Task: estimate the HISS result for RuRhZnSn (F-43m).
Answer: calculated band gap 0.00 eV

Q: What does hybrid DFT (HSE06) give for Mg2La2Sb2N (No. 139)?
A: The calculated band gap is 0.00 eV.